Calculated properties

When ordered Ga$_{0.4}$Al$_{0.6}$As$_{0.6}$Sb$_{0.4}$ in Imm2 is calculated with PBEsol, the conduction-band effective mass is 0.08 m_e.

When ordered Cd$_{0.6}$Zn$_{0.4}$Se$_{0.4}$Te$_{0.6}$ in Imm2 is calculated with HLE16, the conduction-band effective mass is 0.15 m_e.

When Cl$_{3}$F in Cmc2$_{1}$ (at 4 gigapascals) is calculated with rVV10, the V/N is 19.3 Å^3/atom.

We ran r²SCAN+rVV10 on CaZrHf$_{2}$O$_{7}$ in C2 (ε$_{biax}$ = -1% in the (001) plane) and found that its V/N is 14.9 Å^3/atom.

We ran HSE03 on AgGa$_{2}$Zn$_{5}$ in I4/mmm and found that its calculated band gap is 0.00 eV.

When ordered YTlS$_{0.5}$Se$_{1.5}$ in P3m1 is calculated with r2SCAN, the lattice parameter a is 4.121 angstrom, the unit cell dimension c is 15.44 angstrom, the mass per unit volume is 6.257 g/cc and the average nearest-neighbour interatomic distance is 2.950 angstrom.

When B$_{4}$P$_{2}$AsSb in P$\bar{4}$m2 (uniaxial strain ∥ [001]: -4.5%) is calculated with r2SCAN, the lattice parameter a is 3.402 angstrom, the unit cell dimension c is 9.172 angstrom, the mass per unit volume is 4.722 g/cc, the average nearest-neighbour interatomic distance is 2.020 angstrom, the shortest B–X distance (X in the first shell) is 1.983 angstrom and the longest B–neighbour distance in the first coordination sphere is 2.181 angstrom.

When Hf$_{6}$PtAl$_{2}$ in P$\bar{6}$2m (ε$_{biax}$ = -2% in the (11$\bar{2}$0) plane) is calculated with r2SCAN, the V/N is 19.7 Å^3/atom.

We ran r2SCAN on MgS in R3m and found that its orientationally averaged electronic relative permittivity ε$_{r}$,∞ is 3.759, its static refractive index n(0) averaged over directions is 1.939 and its optical anisotropy Δn (n$_{e}$ − n$_{o}$) is 0.014. As measured, MgS (Fm-3m) has a refractive index of 2.271 (at 589 nm, 298 K). As measured, MgS (rock-salt, Fm-3m) has an electronic permittivity of 5.11.

When Rb$_{4}$CdP$_{2}$ in R$\bar{3}$m is calculated with PET-MAD-S 1.6 (machine-learned potential), the incompressibility is 15 GPa.

We ran r2SCAN on Pb$_{2}$CuS$_{3}$ in Immm and found that its density of states within about 0.2 eV of the Fermi energy is 0.144 states/eV per atom.

When SnGeTiO$_{6}$ in P312 is calculated with evGW0@r²SCAN, the calculated band gap is 4.64 eV.

When TiGeO$_{4}$ in F$\bar{4}$3m is calculated with G0W0+BSE, the binding energy of the first direct exciton is 2.152 eV, the optical gap (lowest bright exciton) is 5.261 eV and the index of refraction n at a wavelength of 589 nm accounting for electron-hole attraction is 1.646.

When Hf$_{2}$AlO in P6$_{3}$/mmc is calculated with r2SCAN, the formation energy is -1.42 eV atom⁻¹.

When Hg$_{3}$GeSe$_{4}$ in C2 is calculated with rVV10 (remark: without LO-TO splitting), the maximum zone-center phonon frequency (no LO-TO splitting) is 267 cm-1.

We ran PBEsol on ordered PbSe$_{0.5}$Te$_{0.5}$ in P$\bar{6}$m2 and found that its wavenumber of the lowest-lying optical phonon at the Brillouin zone centre (negative if imaginary) is 16.19 cm-1.

We ran HSE06 on Mn$_{3}$ZnS$_{2}$Te$_{2}$ in Pm and found that its shortest Te–X distance (X in the first shell) is 2.617 angstrom and its longest Te–neighbour distance in the first coordination sphere is 2.778 angstrom.

We ran r2SCAN on K$_{2}$SCl$_{6}$ in Fm$\bar{3}$m and found that its conduction-band effective mass is 0.51 m_e.

When AuAlSe2 in I-42d is calculated with PET-OMAD-S (machine-learned potential), the wavenumber of the lowest-lying optical phonon at the Brillouin zone centre (negative if imaginary) is -34.06 cm-1.

We ran r²SCAN+rVV10 on Hf$_{2}$PbGeO$_{8}$ in Cmmm and found that its calculated smallest direct gap is 1.356 eV.

When CaCd$_{2}$Sb$_{2}$ in P$\bar{3}$m1 (at 4 gigapascals) is calculated with M06-HF, the calculated smallest direct gap is 5.646 eV.

We ran B3PW91 on Cu3PS4 in Pmn21 (+0.8% biaxial strain in the (001) plane) and found that its calculated band gap is 2.61 eV.

We ran HSEsol on BiFeO$_{3}$ in Pm (remark: not the ground state) and found that its calculated band gap is 2.62 eV.

When MgTe in R3m (at 1 gigapascals) is calculated with LC-ωPBE, the calculated band gap is 7.98 eV. As measured, MgTe (zincblende, F-43m) at ambient pressure has a band gap of 3.4 eV (direct, low temperature).

When Ti$_{2}$MoVN$_{4}$ in P3m1 is calculated with HSE06, the calculated band gap is 0.00 eV.

When ordered HgS$_{0.25}$Te$_{0.75}$ in Cm (with the lattice vectors of Cd$_{4}$STe$_{3}$) is calculated with r2SCAN, the average nearest-neighbour interatomic distance is 2.688 angstrom and the mean distance between the mercury site and the 4 closest atoms is 2.770 angstrom.

We ran HISS on TaV2Mo5 in I4/mmm (on the lattice of TaNb2Mo5) and found that its density of states within about 0.2 eV of the Fermi energy is 0.490 states/eV per atom.

When Cd4S3Se in Cm is calculated with Stillinger-Weber (force field), the wavenumber of the lowest-lying optical phonon at the Brillouin zone centre (negative if imaginary) is 88.15 cm-1.

We ran PBEsol on KBaHgSb in F$\bar{4}$3m and found that its formation energy is -0.67 eV atom⁻¹.

When ordered Zn$_{0.5}$Cd$_{0.5}$Se$_{0.75}$Te$_{0.25}$ in Pm is calculated with PET-OMat-S (machine-learned potential), the wavenumber of the lowest-lying optical phonon at the Brillouin zone centre (negative if imaginary) is 24.71 cm-1.

When PtAg$_{3}$ in C2/m is calculated with RPA@r²SCAN, the formation energy is 0.00 eV atom⁻¹.

We ran WC on HfV3P2 in I4mm (+1.5% biaxial strain in the (110) plane) and found that its V/N is 14.1 Å^3/atom.